Simulation summary

## polar orthorhombic (Pca21) ZrO₂ with Sc on 6.25% of the cation sites and Mo on 3.12% of the cation sites, unstressed, disorder represented by a single Zr₂₉Sc₂MoO₆₄ quasirandom cell
GGA-PBEsol results
tr(ε^S)/3 (static, relative): 27.7
ε11^S (static, a = long axis): 23.1
static dielectric constant along b at fixed strain: 30.2
static dielectric constant along the polar c axis at fixed strain: 29.8

## CH₃CHCH/Ru(10-11)
rev-vdW-DF2 results
d_min(C–Ru), adsorbate C to surface Ru: 2.04 Å
d_min(H–Ru), adsorbate H to surface Ru: 1.91 Å
maximum C-H bond length within the adsorbate: 1.18 Å
d_max(C-C) within the adsorbate: 1.51 Å

## a-Si₃N₄ slab terminated by NH₂ (4.3 nm⁻²) and NH (4.3 nm⁻²), reaction Hf(NMe2)4 → HfC8H24N4* (in which the surface's N-Si bond parts; Hf(NMe2)4 = tetrakis(dimethylamido)hafnium), cell footprint 1.16 nm², gas pressure set to 10 Pa
transition-state theory on ωB97M-V//r²SCAN+rVV10 results
remark: r2SCAN+rVV10 missed its lab check on sticking probabilities; its edge-sharing tetrahedra may be unusually reactive; one patch of a glass that a learned potential made; other bonds change too; the adsorbed molecule has a nearly broken bond; the slab has a lower form; with estimated vibrations
log10 of the net rate per site in s⁻¹ at 150 °C, ignoring competing reactions: -6.7
log10 of the net rate per site in s⁻¹ at 250 °C, ignoring competing reactions: -6.7
log10 of the net rate per site in s⁻¹ at 350 °C, ignoring competing reactions: -6.7
log10 of the net rate per site in s⁻¹ at 450 °C, ignoring competing reactions: -6.7

## zinc-blende InP [F-43m], interstitial H next to interstitial H, charge 0, atom: In with 4 P at 2.54 to 2.59 Å, 2.4 Å from the defect
r²SCAN results
ground-state Bader charge of In: 0.84 e
defect-induced change in the Bader charge on indium: 0.02 e

## gas-phase DEA reaction VOBr₂ + e⁻ → VOBr⁻ + Br
ωB97M-V//ωB97X-D3(BJ) results
remark: not checked against measurements; unsure, as CCSD(T) disagrees
thermodynamic threshold (T = 0 K): 1.39 eV

## gas-phase reaction WO2F2 → WOF2 + O
r²SCAN+rVV10//PBE0-D3(BJ) results
remark: not checked against measurements
298 K enthalpy of reaction: 710.2 kJ/mol

## bare α-Al2O3(0001), Ga atom (in C4H10Ga; bonded to 2 C, and to 2 O of the surface) of reacted GaEt3 (split into C4H10Ga (on Al and O) and C2H5 (on Al)), coverage 0.73 per nm²
HSE06 ΔSCF on r²SCAN+rVV10 geometries results
remark: not checked against measurements; other products may be lower
core-level Ga 2p3/2 binding-energy shift (relative to Ga bonded to 3 C in gaseous GaEt3): 0.37 eV

## amorphous Zr2Al2O7, reaction Zr-O + HF → Zr-F + H-O of one molecule with one Zr-O bond, lowest found in a search over such bonds
r²SCAN+rVV10 results
remark: this method missed its lab check on reaction energies; a learned potential made the glass; the search is unsure in glasses with a metal
ΔrE relative to the infinitely separated molecule and glass, negative if exoergic: -1.55 eV

## [Cd(C₂H₃O₂)(H₂O)₅]⁺ dissolved in water, octahedral, singlet, ligand bound by 1 carboxyl O; ligand, in any protonation state: acetate
ωB97M-V/SMD//B3LYP-D4 with 12 explicit outer waters results
Σq_IAO(outer H2O): 0.30 e

## hydroxyl-covered wurtzite-type ZnO(0001) with 5.6 bridged OH groups per nm², band of the O-H stretch of OH bonded to Mo and Zn (one mode per cell) at the reacting site after the step O-H* + MoO2Cl2 → O-MoO2Cl* + HCl, cell area 1.1 nm²
GGA-PBEsol results
remark: the slab has an unscreened polarization field; the product may have lower forms
mean bond distance of the stretching bonds: 0.976 Å

## gaseous MoO(SiF3)F3
ωB97X-D3(BJ) results
net dipole moment: 1.02 D

## Pt₂Te₃ [R-3m, no. 166], DFT-r2SCAN optimised crystal structure
r²SCAN+SOC results
remark: without dispersion, so weakly bound layers or chains may lie too far apart
ρ₀λ product along a (constant mean free path approximation): 23.7 ×10⁻¹⁶ Ω m²
(ρ₀λ)_c, constant mean free path: 107 ×10⁻¹⁶ Ω m²
ρλ product (constant mean free path, from the direction-averaged conductivity): 32.0 ×10⁻¹⁶ Ω m²

## zinc-blende GaAs [F-43m], W on Ga's site, with the pure elements as reservoirs
r²SCAN with HSE06 band edges results
remark: not checked against measurements
energy of defect formation with the Fermi level at the gap centre: 3.37 eV
q minimizing the formation energy E_f(q) at EF = Eg/2 above the VBM: 1 e

## an isolated pair of neutral Cl and Re atoms, lowest electronic state found, relative to the separate atoms
scalar-relativistic MP2 results
remark: not checked against measurements; lacks spin-orbit coupling, which matters here; less sure, as one determinant describes the pair poorly
pair potential V(r) at r = 2 Å: -2.435 eV

## polar orthorhombic (Pca21) Hf₀.₅Zr₀.₅O₂ with Sc on 6.25% of the cation sites and Ta on 6.25% of the cation sites, cell and ions relaxed to zero stress, single Hf₁₄Zr₁₄Sc₂Ta₂O₆₄ SQS cell, single-domain state, 1 along the long axis, 3 along P measured from the fluorite phase
GGA-PBEsol results
remark: not checked against measurements
elastic constant C11: 371 GPa
elastic constant C22: 384 GPa
elastic constant C33: 373 GPa
elastic constant C23: 127 GPa
elastic constant C13: 111 GPa
elastic constant C12: 145 GPa

## loss of one H from SiH₃OC(CH₃)(CHC(CH₃)(O))* to form SiH₂OC(CH₃)(CHC(CH₃)(O))* and H* on mixed Co/Si-terminated CoSi(100)
harmonic transition-state theory on r²SCAN+rVV10//rev-vdW-DF2 results
remark: the same calculation in rev-vdW-DF2 missed its lab check on barriers; a lower, chelated state may have been missed; it probably has a faster way to split; the slab's lower magnetic state isn't used
200 °C forward rate constant, log10(k/s⁻¹): 10.9
300 °C forward rate constant, log10(k/s⁻¹): 11.3
400 °C forward rate constant, log10(k/s⁻¹): 11.6

## (001)-oriented polar orthorhombic Hf₀.₅Zr₀.₅O₂ film (space group Pca2_1) between two short-circuited NbN(110) electrodes, 8 cation planes thick, ordered alloy, rock-salt NbN strained to fit the film, abrupt single-domain model, polarization counted from cubic fluorite, at the interface that the polarization points away from
r²SCAN+rVV10 results
remark: not checked against measurements; the film reconstructed here
2D density of O(film)···Nb(electrode) close contacts: 15.1 per nm²
shortest contact distance between film O and electrode Nb atoms: 2.05 Å
average O(film)–Nb(electrode) contact distance: 2.17 Å
2D density of Hf(film)···N(electrode) close contacts: 3.8 per nm²
shortest contact distance between film Hf and electrode N atoms: 2.29 Å
average Hf(film)–N(electrode) contact distance: 2.38 Å

## 180° domain wall on the (010) plane of Pca2_1 HfO₂, Pbca-type wall configuration (polar layers in register, tetragonal pattern reversed) at a biaxial strain of +1% across the polar axis
HSE06 on r²SCAN+rVV10 geometries results
remark: not checked against measurements
γDW: 5.9 mJ/m²
areal energy barrier for the whole domain wall to move by one step, oxygen not leaving its cation tetrahedron: 595.8 mJ/m²

## hydrogen-passivated Si(111) surface with one H per outermost Si atom, N atom (in F2N; bonded to 2 F, and to Si of the surface) of reacted NF3 (split into F2N (on Si) and F (on Si)), adsorbed at a surface density of 0.87 × 10¹⁴ per cm²
r²SCAN on r²SCAN+rVV10 geometries results
remark: other products may be lower
ground-state Bader charge of N: -0.11 e

## a Si dangling bond (backed by two Si and one O) near the interface of HfO2 on Si(001), 0.5 Å into the Si from interface 1, the upper (001) face of Si against HfO2
HSE results
remark: one site in one model
M_tot (spin) for charge state -1: 0.00 μB
d_min of the Si atom (bond to O, q = -1): 1.743 Å
atomic charge of Si in the intrinsic atomic orbital basis, charge state -1: 0.19 e

## amorphous indium gallium zinc oxide with an atomic ratio of In:Ga:Zn = 10:1:1, In atom (with a share of the trapped electrons; neighbours O at 2.11, 2.11, 2.14 and 2.33 Å; nearest metal In at 3.01 Å; 2.08 Å from the defect) at an O vacancy (charge 0; the missing O was bonded to 4 In; nearest metals In at 1.9 Å, In at 2.1 Å, In at 2.3 Å, In at 2.3 Å and In at 3.4 Å)
HSE06 on r²SCAN geometries results
remark: such values missed their lab check, which had only other elements; a learned potential made the glass
nuclear quadrupole interaction constant C_Q(¹¹⁵In): 209 MHz
asymmetry parameter of the nuclear quadrupole interaction: 0.34

## amorphous indium gallium zinc oxide with an atomic ratio of In:Ga:Zn = 4:1:1, In atom (bonded to 6 O at 2.06 to 2.36 Å), undefected host, quenched structure no. 3
LAK on r²SCAN geometries results
remark: such values missed their lab check, which had only other elements; a learned potential made the glass
nuclear quadrupole interaction constant C_Q(¹¹⁵In): -168 MHz

## amorphous InGaZnO₄ with a low mass density of 5.53 g cm⁻³, In atom (neighbours O at 2.09, 2.10, 2.17, 2.21, 2.32 and 2.40 Å; nearest metal Zn at 3.06 Å; 7.09 Å from the defect) at an O vacancy holding one H (charge 0; as H on metal; the missing O was bonded to 1 In, 2 Ga and 1 Zn; nearest metals Ga at 1.8 Å, In at 2.5 Å, Ga at 2.6 Å, Zn at 2.6 Å and Zn at 3.3 Å)
r²SCAN results
remark: not checked against measurements; a learned potential made the glass; it may ionize in a larger cell; this method's Ga and In couplings were 30 to 70% too small in two measured radicals; the isotropic part lacks core polarization; this form is never the stable one in HSE06
¹¹⁵In Fermi contact hyperfine coupling: 59.5 MHz
smallest-magnitude eigenvalue of the In-115 hyperfine matrix: 59.1 MHz
¹¹⁵In HFCC (intermediate-magnitude principal component): 59.3 MHz
principal ¹¹⁵In hyperfine coupling constant of greatest magnitude: 60.2 MHz

## amorphous In-Ga oxide (In:Ga = 2:1), O atom (bonded to 2 In and 1 Ga; 1.63 Å from the defect) at interstitial H (charge -1; as a hydroxyl; nearest metals In at 2.5 Å, Ga at 2.5 Å, In at 2.6 Å, In at 2.6 Å and In at 2.9 Å)
LAK on r²SCAN geometries results
remark: such values missed their lab check; a learned potential made the glass; it may ionize in a larger cell; metals trap two of the electrons, and in HSE06 such forms are almost never as stable as charge +1; includes a lasting rearrangement of the glass
electric quadrupole coupling constant C_Q of the O-17 nucleus: 4.38 MHz